DFT results

bare MgO(100), surface Mg atom (bonded to 5 O; 2.2 Å below the adsorbate-free surface's top heavy atom) beside intact adsorbed Si2Cl6, coverage 0.71 per nm²; r2SCAN ΔSCF on r2SCAN+rVV10 geometries (remark: its lab check passed, but had no case like this; a bond of the surface opens); binding energy offset of the magnesium 2p3/2 photoemission peak from the substrate's own peak 0.47 eV; initial-state part of BE(Mg 2p3/2) − BE(substrate Mg 2p3/2) 0.50 eV; final-state (screening) contribution to the Mg 2p3/2 binding energy shift from the substrate line -0.03 eV
amorphous SiO2 with 4.1 OH per nm², reaction O-H* + RuO4 → O-RuO3(OH)* at a full inhibitor layer of 1,3-dimethylimidazol-2-ylidene (bound by IMe + H* → C5H9N2*; 0.7 per nm²), 1.45 nm² cell, gas at 10 Pa; transition-state theory on optB88-vdW//r2SCAN+rVV10 (remark: not checked against measurements; one patch of a glass that a learned potential made; the product can fall back, so it assumes a further step that takes 1 s; the slab has a lower form; with estimated vibrations); log10 of the net rate per site in s⁻¹ at 150 °C, ignoring competing reactions -17.9; log10 of the net rate per site in s⁻¹ at 250 °C, ignoring competing reactions -16.8; log10 of the net rate per site in s⁻¹ at 350 °C, ignoring competing reactions -16.0